Ba3Sb2O [Pbam] was studied in HSE06 + SOC, where its intrinsic electron or hole concentration at 600 K equals 2.6e+16 per cm³ and its intrinsic electron or hole concentration at 900 K equals 9.5e+17 per cm³.

AgPt2Se3 [P-3m1] was studied in HSE06 + SOC, where its intrinsic electron or hole concentration at room temperature equals 8.6e+14 per cm³, its intrinsic electron or hole concentration at 600 K equals 6.9e+17 per cm³ and its intrinsic electron or hole concentration at 900 K equals 8.7e+18 per cm³.

Aurivillius-phase BaBi2Nb2O9 was studied in r²SCAN + SOC, where its intrinsic electron or hole concentration at 900 K equals 2e+15 per cm³.

Within HSE06 + SOC, ZrCoP [Pnma] is found to have an intrinsic electron or hole concentration at room temperature of 1.3e+20 per cm³, an intrinsic electron or hole concentration at 600 K of 2.6e+20 per cm³ and an intrinsic electron or hole concentration at 900 K of 4.4e+20 per cm³.

KY2CuS4 [Cmcm] was studied in r²SCAN + SOC (remark: The undoped crystal's own electrons and holes change the coefficient by 10 μV/K or more up to 10¹⁸ per cm³ at 900 K, and the second set's often at heavier doping and lower temperature too. Those values hang on the gap, and on giving electrons and holes the same relaxation time. r2SCAN usually makes a gap too narrow. HSE06 gives these bands a gap of 1.94 eV), where its intrinsic electron or hole concentration at 600 K equals 1.2e+15 per cm³ and its intrinsic electron or hole concentration at 900 K equals 1.2e+17 per cm³.

Within HSE06 + SOC, BaCaTe2 [R-3m] is found to have an intrinsic electron or hole concentration at 900 K of 5e+14 per cm³.

Within r²SCAN + SOC, Ca2AsI [R-3m] is found to have an intrinsic electron or hole concentration at 900 K of 3.4e+15 per cm³.

Ba2TeSe2 [I4/mmm] was studied in HSE06 + SOC, where its intrinsic electron or hole concentration at 900 K equals 1.1e+15 per cm³.

PbNb3S6 [P63/mcm] was studied in HSE06 + SOC, where its intrinsic electron or hole concentration at room temperature equals 2.8e+21 per cm³, its intrinsic electron or hole concentration at 600 K equals 2.8e+21 per cm³ and its intrinsic electron or hole concentration at 900 K equals 2.8e+21 per cm³.

Sb4Se3S3 [P21/m] was studied in HSE06 + SOC, where its intrinsic electron or hole concentration at 900 K equals 1.9e+16 per cm³.

Sb2TeSe2 [R-3m] was studied in r²SCAN + SOC (remark: The undoped crystal's own electrons and holes change the coefficient by 10 μV/K or more up to 10¹⁹ per cm³ at 600 K and up to 10¹⁹ at 900 K, and the second set's often at heavier doping and lower temperature too. Those values hang on the gap, and on giving electrons and holes the same relaxation time. r2SCAN usually makes a gap too narrow. HSE06 gives these bands a gap of 0.50 eV), where its intrinsic electron or hole concentration at room temperature equals 4.6e+15 per cm³, its intrinsic electron or hole concentration at 600 K equals 9.3e+17 per cm³ and its intrinsic electron or hole concentration at 900 K equals 8.7e+18 per cm³.

Within r²SCAN + SOC, InAlSe2 [I4/mcm] (remark: The undoped crystal's own electrons and holes change the coefficient by 10 μV/K or more up to 10²¹ per cm³ at 300 K, up to 10²¹ at 600 K and up to 10²¹ at 900 K, and the second set's often at heavier doping and lower temperature too. Those values, of which some even have their sign reversed, hang on the overlap, and on giving electrons and holes the same relaxation time. r2SCAN can close a real gap. HSE06 gives these bands no gap) is found to have an intrinsic electron or hole concentration at room temperature of 1.6e+20 per cm³, an intrinsic electron or hole concentration at 600 K of 1.7e+20 per cm³ and an intrinsic electron or hole concentration at 900 K of 1.9e+20 per cm³.

Within r²SCAN + SOC, Pd5InP [P4/mmm] (remark: The undoped crystal's own electrons and holes change the coefficient by 10 μV/K or more up to 10²¹ per cm³ at 300 K, up to 10²¹ at 600 K and up to 10²¹ at 900 K, and the second set's often at heavier doping and lower temperature too. Those values, of which some even have their sign reversed, hang on the overlap, and on giving electrons and holes the same relaxation time. r2SCAN can close a real gap) is found to have an intrinsic electron or hole concentration at room temperature of 1.9e+21 per cm³, an intrinsic electron or hole concentration at 600 K of 2e+21 per cm³ and an intrinsic electron or hole concentration at 900 K of 2e+21 per cm³.

Within HSE06 + SOC, Sr5Ge3 [I4/mcm] is found to have an intrinsic electron or hole concentration at room temperature of 7.3e+19 per cm³, an intrinsic electron or hole concentration at 600 K of 1.2e+20 per cm³ and an intrinsic electron or hole concentration at 900 K of 2.2e+20 per cm³.

Within HSE06 + SOC, HgCdTe2 [Pmn21] is found to have an intrinsic electron or hole concentration at room temperature of 2.2e+14 per cm³, an intrinsic electron or hole concentration at 600 K of 6.5e+16 per cm³ and an intrinsic electron or hole concentration at 900 K of 5.9e+17 per cm³.

Within HSE06 + SOC, LaMgGa [P-62m] is found to have an intrinsic electron or hole concentration at room temperature of 1.1e+20 per cm³, an intrinsic electron or hole concentration at 600 K of 1.7e+20 per cm³ and an intrinsic electron or hole concentration at 900 K of 2.9e+20 per cm³.